MS2 gives BaSr2Nb2O8 in R3m (remark: doubtful: it includes the strain energy of another functional's geometry) an alloy formation enthalpy from the R-3m parent compounds Ba3Nb2O8 and Sr3Nb2O8 of 15.88 meV/atom.